First-principles data

cubic Co4MnNb [F-43m]
functional: r2SCAN
volumetric mass density: 8.57 g cm⁻³
energy relative to competing phases: 21 meV/atom
atomization energy per atom: 4.89 eV/atom
N(E_F): 0.86 per eV per atom

tetragonal Ga2Th(112) surface [I41/amd]
functional: RPBE
adsorption energy of intact CO2 (RPBE): -1.26 eV

NbRhSi [Pnma]
functional: r2SCAN
elongation ratio of the Wulff shape: 1.01
equilibrium morphology flatness: 1.03
relative area of the most exposed facet family in the Wulff construction: 36 %
area-weighted mean surface energy from the Wulff construction: 2.543 J/m²
formation energy at a particle size of 5 nm: -0.640 eV/atom
particle sphericity from the Wulff construction: 0.95

pyrochlore lutetium titanate
functional: r2SCAN+rVV10
heat of formation: -3.67 eV/atom

orthorhombic PdNa2S2(001) surface [Cmc21]
functional: r2SCAN
γ_surf: 0.31 J/m²

cubic ordered Mg0.75Cd0.25Te(210) surface [P-43m]
functional: r2SCAN+rVV10
γ_surf: 0.53 J/m²

Zn16Al16O15N16Se [Cm]
functional: r2SCANh
theoretical electronic band gap E_g with SOC included: 2.92 eV
volumetric mass density: 4.67 g cm⁻³
energy relative to competing phases: 53 meV/atom

tetragonal Sn2AgLi2(101) surface [I41/amd]
functional: r2SCAN+rVV10
γ_surf: 0.82 J/m²

orthorhombic Ti4C3(010) surface [Cmmm]
functional: r2SCAN
remark: on the Ti2C side of (010), with the saddle 0.34 eV below the gas
r2SCAN NH3(g) dissociative chemisorption barrier: 0.00 eV

HfZr2Bi3 [Cmcm]
functional: r2SCAN
volumetric mass density: 10.89 g cm⁻³
energy relative to competing phases: -9 meV/atom
atomization energy per atom: 4.51 eV/atom
N(E_F): 0.57 per eV per atom

trigonal AlGeO3 [P-31m]
functional: r2SCAN+rVV10
shear elastic modulus: 77 GPa
elastic modulus: 196 GPa

hexagonal lithium monoboride (LiB) [P63/mmc], (21-30) face
functional: r2SCAN
E_vac − E_F: 2.83 eV

MgTi3Co4 [R-3m], (0001) surface
functional: r2SCAN
remark: on the Co side of (0001), next to Co and Ti
DFT-r2SCAN energy of side-by-side NH3 dissociation products: -2.32 eV

tetragonal Ga2Zn2Sm(001) surface [I4/mmm]
functional: r2SCAN
remark: on (001), C next to Sm, H to Ga and Sm
r2SCAN CH4(g) dissociative chemisorption barrier: 0.814 eV
E_a(CH4* dissociation, r2SCAN): 1.08 eV
r2SCAN transition-state energy for CH4 dissociation: 0.81 eV
DFT-r2SCAN energy of side-by-side CH4 dissociation products: 0.13 eV

Ta24NbW7 [Fmmm]
functional: r2SCAN
theoretical band gap E_g: 0.00 eV

monoclinic Hf3ScS6(131) surface [C2/m]
functional: PBEsol
γ_surf: 0.64 J/m²

SrNiSn3 [I4mm], (100) surface, no spin
functional: r2SCAN
E_vac − E_F: 3.81 eV

tetragonal SnNi7P2(116) surface [I4/mmm]
functional: r2SCAN
adsorption energy E_ads of O at the r2SCAN level: -0.06 eV
adsorption energy E_ads of C at the r2SCAN level: 2.03 eV
carbon adsorption energy minus oxygen adsorption energy with the r2SCAN meta-GGA functional: 2.10 eV

triclinic Tm2Te5O13 [P-1]
functional: the study of doping limits (r2SCAN+rVV10, against HSE06's band edges)
depth of the n-type pinning level below the bottom of the conduction band: 1.53 eV
Fermi-level limit for hole doping, measured upward from the top of the valence band: 1.49 eV

rhombohedral Bi3LuO6 [R-3]
functional: DD-RSH-CAM with spin-orbit coupling
theoretical E_g^dir − E_g (DD-RSH-CAM): 0.04 eV

monoclinic NbCrCa2O6 [P21/c]
functional: r2SCAN+U
volume per atom: 11.5 Å³ per atom

KLaTe2 [R-3m]
functional: r2SCAN+rVV10
total magnetic moment per atom: 0.00 μB per atom

tetragonal Au5Co4(211) surface [I4/mmm]
functional: r2SCAN
γ_surf: 1.20 J/m²

chalcopyrite CdSnAs2 [I-42d]
functional: r2SCAN
total magnetic moment per atom: 0.00 μB per atom

pyrite-type CdS2 [Pa-3]
functional: r2SCAN+rVV10
bulk modulus B_0: 71 GPa

orthorhombic VTiB4 [Immm]
functional: r2SCAN
theoretical band gap E_g: 0.00 eV

orthorhombic BeHg2Te3 [Cmc21]
functional: r2SCAN
shear elastic modulus: 20 GPa
elastic modulus: 52 GPa

tetragonal calcium titanate perovskite(211) surface
functional: r2SCAN+rVV10
γ_surf: 1.46 J/m²

orthorhombic Ni5Ta [Cmmm]
functional: r2SCAN
volume per atom: 11.5 Å³ per atom

monoclinic GaN5O14 [C2]
functional: derived from HSE06, and from the study of self-trapping (r2SCAN+rVV10, with the carrier's self-interaction removed), with any spin-orbit correction
theoretical conduction band minimum relative to the small hole polaron level, with any spin-orbit correction to E_g: 1.41 eV

Cd2Zn2TeSe3 [C2]
functional: r2SCAN+rVV10
volume per atom: 26.6 Å³ per atom

Pd21Ge8 [I41/a]
functional: RPBE
RPBE adsorption energy of O: 1.18 eV
CO adsorption energy using the revised PBE functional of Hammer, Hansen and Nørskov: -1.27 eV